First-principles data

Ti3TlC (Pm-3m) by r2SCAN -> Im ε_inter at ħω = 3 eV 13, Im ε_inter at ħω = 5 eV 15
SrAgZnAl2 (Imm2, orthorhombic) by r2SCAN -> Im ε_inter at ħω = 3 eV 12, Im ε_inter at ħω = 5 eV 4.3
PrNiGa2 (Cmmm, orthorhombic) by r2SCAN -> Im ε_inter at ħω = 3 eV 9.4, Im ε_inter at ħω = 5 eV 9.9
V2AuN (R-3m, rhombohedral) by r2SCAN -> Im ε_inter at ħω = 0.5 eV 72, Im ε_inter at ħω = 0.75 eV 47, Im ε_inter at ħω = 1 eV 39, Im ε_inter at ħω = 1.25 eV 35, Im ε_inter at ħω = 1.5 eV 32, Im ε_inter at ħω = 2 eV 26
YTi2Rh4Al (R-3m, rhombohedral) by r2SCAN -> Im ε_inter at ħω = 3 eV 16, Im ε_inter at ħω = 5 eV 10
Pd2PtCu3 (Cmmm) by r2SCAN -> Im ε_inter at ħω = 0.5 eV 38, Im ε_inter at ħω = 0.75 eV 35, Im ε_inter at ħω = 1 eV 33, Im ε_inter at ħω = 1.25 eV 26, Im ε_inter at ħω = 1.5 eV 22, Im ε_inter at ħω = 2 eV 15
Ca2Ni3IrSb4 (P-4m2) by r2SCAN -> Im ε_inter at ħω = 3 eV 9.6, Im ε_inter at ħω = 5 eV 7.6
LaFeGe3 (I4mm, tetragonal) by r2SCAN -> Im ε_inter at ħω = 3 eV 15, Im ε_inter at ħω = 5 eV 11
V6WRh (Cmmm, orthorhombic) by r2SCAN -> Im ε_inter at ħω = 3 eV 24, Im ε_inter at ħω = 5 eV 12
Ag6Au5Zn (C2/m, monoclinic) by r2SCAN -> Im ε_inter at ħω = 0.5 eV 42, Im ε_inter at ħω = 0.75 eV 28, Im ε_inter at ħω = 1 eV 13, Im ε_inter at ħω = 1.25 eV 7.2, Im ε_inter at ħω = 1.5 eV 4.1, Im ε_inter at ħω = 2 eV 1.7
La4Ge2N (Cmce, orthorhombic) by r2SCAN -> Im ε_inter at ħω = 3 eV 12, Im ε_inter at ħω = 5 eV 7.4
RhInSn3 (C2/m) by r2SCAN -> Im ε_inter at ħω = 3 eV 16, Im ε_inter at ħω = 5 eV 6.5
NbIr2Te6 (C2/m) by r2SCAN+rVV10 -> Im ε_inter at ħω = 0.5 eV 45, Im ε_inter at ħω = 0.75 eV 28, Im ε_inter at ħω = 1 eV 20, Im ε_inter at ħω = 1.25 eV 17, Im ε_inter at ħω = 1.5 eV 16, Im ε_inter at ħω = 2 eV 15
Ca2Rh4Sb3As (P-4m2, tetragonal) by r2SCAN -> Im ε_inter at ħω = 3 eV 7.9, Im ε_inter at ħω = 5 eV 7.0
LaMgBi2 (P4/mmm, tetragonal) by r2SCAN+rVV10 -> Im ε_inter at ħω = 0.5 eV 63, Im ε_inter at ħω = 0.75 eV 25, Im ε_inter at ħω = 1 eV 18, Im ε_inter at ħω = 1.25 eV 12, Im ε_inter at ħω = 1.5 eV 7.3, Im ε_inter at ħω = 2 eV 7.0
TaPdB (Cmcm, orthorhombic) by r2SCAN -> Im ε_inter at ħω = 0.5 eV 31, Im ε_inter at ħω = 0.75 eV 28, Im ε_inter at ħω = 1 eV 27, Im ε_inter at ħω = 1.25 eV 23, Im ε_inter at ħω = 1.5 eV 24, Im ε_inter at ħω = 2 eV 21
HfZr2Pt (Imm2) by r2SCAN -> Im ε_inter at ħω = 0.5 eV 111, Im ε_inter at ħω = 0.75 eV 71, Im ε_inter at ħω = 1 eV 50, Im ε_inter at ħω = 1.25 eV 37, Im ε_inter at ħω = 1.5 eV 28, Im ε_inter at ħω = 2 eV 21
MgPt2In (Pmm2, orthorhombic) by r2SCAN -> Im ε_inter at ħω = 0.5 eV 20, Im ε_inter at ħω = 0.75 eV 25, Im ε_inter at ħω = 1 eV 27, Im ε_inter at ħω = 1.25 eV 19, Im ε_inter at ħω = 1.5 eV 13, Im ε_inter at ħω = 2 eV 13
Sc4AuGaO (Cmcm, orthorhombic) by r2SCAN -> Im ε_inter at ħω = 0.5 eV 12, Im ε_inter at ħω = 0.75 eV 33, Im ε_inter at ħω = 1 eV 35, Im ε_inter at ħω = 1.25 eV 33, Im ε_inter at ħω = 1.5 eV 26, Im ε_inter at ħω = 2 eV 19
CaLaAu2Sb2 (P63/mmc, hexagonal) by r2SCAN+rVV10 -> Im ε_inter at ħω = 3 eV 14, Im ε_inter at ħω = 5 eV 8.9
NiRhZnIn (Pmmm, orthorhombic) by r2SCAN -> Im ε_inter at ħω = 0.5 eV 74, Im ε_inter at ħω = 0.75 eV 44, Im ε_inter at ħω = 1 eV 28, Im ε_inter at ħω = 1.25 eV 24, Im ε_inter at ħω = 1.5 eV 20, Im ε_inter at ħω = 2 eV 16
Mg2Pd2In (Fdd2) by r2SCAN -> Im ε_inter at ħω = 0.5 eV 109, Im ε_inter at ħω = 0.75 eV 49, Im ε_inter at ħω = 1 eV 29, Im ε_inter at ħω = 1.25 eV 30, Im ε_inter at ħω = 1.5 eV 33, Im ε_inter at ħω = 2 eV 19
V6MnGa (Pm-3, cubic) by r2SCAN -> Im ε_inter at ħω = 3 eV 21, Im ε_inter at ħω = 5 eV 10
Ni20Zn3B6 (Fm-3m, cubic) by r2SCAN -> Im ε_inter at ħω = 0.5 eV 93, Im ε_inter at ħω = 0.75 eV 104, Im ε_inter at ħω = 1 eV 57, Im ε_inter at ħω = 1.25 eV 39, Im ε_inter at ħω = 1.5 eV 27, Im ε_inter at ħω = 2 eV 17